First-principles data

| Formula | Symmetry | Case | Method | Remark | Result |
|---|---|---|---|---|---|
| hexagonal NiS (10-10) surface | - | d_slab = 11.8 Å | DFT (LDA) | - | E_vac − EF 5.39 eV |
| Au4Cu intermetallic | I4/mmm | V_Au^{0} (next to 8 Au and 4 Cu), supercell size: 25 atoms, chemical potential limit: Au-rich | PET-OMAD-S (machine-learned potential) | - | formation energy E_f 0.95 eV |
| FeCoPt2 | Pmmm | (110) surface, 8.7 Å film | DFT-PBEsol | - | E_vac − EF 5.25 eV |
| MnNi5Sb | P4/mmm | - | DFT-PBEsol | - | mean density of states in a window of roughly ±0.4 eV centred on EF 0.923 states/eV per atom; degree of spin polarisation around EF 26.52 %; highest spin magnetic moment among all atomic sites 3.140 Bohr magnetons |
| ordered In0.8Al0.2P0.4As0.6 | Cm | - | r2SCAN+D4+SOC | doubtful: it includes the strain energy of another functional's geometry | ΔEf -0.42 eV atom⁻¹ |
| CaPtAl2 | R3m | (11-20) surface, 10.8 Å film | DFT (LDA) | - | E_vac − EF 4.08 eV |
| YSc5N6 | P2/m | - | optB88-vdW | doubtful: it includes the strain energy of another functional's geometry | ΔEf -2.20 eV atom⁻¹ |
| HfZrCN | P4mm | N_C^{0} (next to 4 Hf and 2 Zr), cell size N_atoms = 48 | DFT-PBEsol | - | mean density of states in a window of roughly ±0.4 eV centred on EF 0.239 states/eV per atom |
| Sn2PbCd2S5 | C2/m | - | MS-PBEl | - | CBM effective mass 0.28 m_0 |
| Mg2Zn2S3Se | R3m | - | DFT-r2SCAN | - | cell length a 3.944 Å; c 38.96 Å |
| TaW2Mo4 intermetallic | Cm | (0 1 0) facet, d_slab = 7.9 Å | DFT-HSE06 | - | mean density of states in a window of roughly ±0.2 eV centred on EF 0.696 states/eV per atom |
| Al2Te5 (aluminum telluride) | I4/m | - | DFT-PBEsol | - | calculated bandgap energy 1.22 eV |
| ScHf2Zn9 intermetallic | C2/m | (1 0 0) facet, d_slab = 8.4 Å | DFT-PBEsol | - | mean density of states in a window of roughly ±0.2 eV centred on EF 0.622 states/eV per atom |
| Nb2WMo6 intermetallic | C2/m | - | HSEsol | - | mean density of states in a window of roughly ±0.2 eV centred on EF 0.408 states/eV per atom |
| Hf2NbC3 (hafnium niobium carbide) | P-3m1 | Ti_Nb, site fraction 1/4 | BEEF-vdW | - | mean density of states in a window of roughly ±0.4 eV centred on EF 0.240 states/eV per atom |
| CuInSn intermetallic | P4_2/mmc | (1 0 1) facet, d_slab = 10.9 Å | vdW-DF-cx | - | mean density of states in a window of roughly ±0.2 eV centred on EF 0.369 states/eV per atom |
| Nb10Si6C | P-31m | V_Nb^{0} (site 3 of 3), cell size N_atoms = 34 | DFT-r2SCAN | - | mean density of states in a window of roughly ±0.4 eV centred on EF 0.442 states/eV per atom |
| CaAg2Zn2 intermetallic | I4/mmm | - | DFT-PBEsol | - | B0 66 GPa |
| Zr4AlN2 | Cmcm | - | HISS | - | mean density of states in a window of roughly ±0.4 eV centred on EF 0.312 states/eV per atom; GH 113.7 GPa; Young's modulus E in the Hill approximation 282.1 GPa; VRH Poisson's ratio 0.240 |
| Mg3TiNi4 intermetallic | P4/mmm | Ag_Ni (9-fold site), site fraction 1/16 | MACE-MPA-0 (machine-learned potential) | - | substitution energy 0.84 eV |
| CuGe2P3 | Imm2 | - | DFT-PBEsol | without LO-TO splitting | highest-frequency Γ mode without LO–TO splitting 394 cm⁻¹ |
| CsRb2Ag3BiSb | R3m | - | PBEsol+D3 | - | calculated bandgap energy 0.99 eV |
| Ca2Au3InAl4 intermetallic | P-4m2 | Ge_In, site fraction 1/4 | r2SCAN+SOC | - | substitution energy -0.09 eV |
| Co2Ni3Si10 (cobalt nickel silicide) | Immm | - | GFN1-xTB (tight binding) | - | cell volume per atom 14.3 Å³ per atom |
| Mg3Rh3Bi intermetallic | R-3m | As_Bi, site fraction 1/4 | DFT-r2SCAN | - | mean density of states in a window of roughly ±0.4 eV centred on EF 0.408 states/eV per atom |
| Bi5Sb3O14 | P-1 | - | DFT-r2SCAN | - | CBM effective mass 1.68 m_0 |
| KTe (potassium telluride) | P6_3/mmc | (11-20) facet, d_slab = 8.3 Å | HSE12 | - | calculated smallest valence-to-conduction band gap at the same k-point 1.844 eV |
| Zr3Co2PdAl3 | P-62m | - | DFT-PBEsol | - | elastic tensor component C33 182.9 GPa; elastic tensor component C44 92.06 GPa; VRH Poisson's ratio 0.316; aggregate compressional wave velocity VP 5.971 km s⁻¹; polycrystalline transverse sound velocity 3.096 km s⁻¹; θD from elastic constants 409.5 K |
| Pt3TeSe5 | R3 | freestanding sheet, 2-layer | r2SCAN+D3(BJ) | - | average nearest-neighbor distance 2.528 Å; height difference Δz between the highest and lowest atoms 8.212 Å; average layer spacing d_avg 5.440 Å |
| TaNbMoMn intermetallic | F-43m | (1 1 0) facet, d_slab = 6.6 Å | DFT-r2SCAN | - | net magnetic moment μ 0.50 Bohr magnetons per atom |
| HfZrCoSi2 (hafnium zirconium cobalt silicide) | I-4m2 | - | MS0 | - | net magnetic moment μ 0.31 Bohr magnetons per atom |
| Au3Ag2Sn2 intermetallic | C2/m | - | DFT-HSE06 | - | calculated bandgap energy 0.00 eV |